Computed values

diamond cubic Si, germanium–vacancy pair (GeSi–VSi), charge +1, spin 1/2, about Cs symmetry, nucleus: Si with 3 Si at 2.34 Å, with the most spin by r2SCAN on HSE06 geometries (remark: sensitive to the k-mesh; rough, as it's sensitive to the k-mesh; the isotropic part lacks core polarization) -> ²⁹Si Fermi contact term -372 MHz, ²⁹Si anisotropic HFCC A_aniso (A∥ = A_iso + 2A_aniso) -55.3 MHz